We ran RPBE on Ti diffusion along the coincidence interface of Mo(001) with TiN(001) (8:9 coincidence cell, rotation angle 45°, TiN strained by -0.7% and -0.7%) (remark: the same calculation in r2SCAN missed its lab check; an idealized interface) and found that its segregation energy from its most stable site in bulk Mo (negative if bound) is -0.26 eV.
We ran RPBE on the Ag-containing Σ = 17 (530)[001] symmetrical tilt boundary in BCC Mo (segregant areal density 1.15 nm^-2) (remark: the same calculation in r2SCAN missed its lab check) and found that its segregation energy from its most stable site in bulk Mo (negative if bound) (most stable site) is -0.85 eV.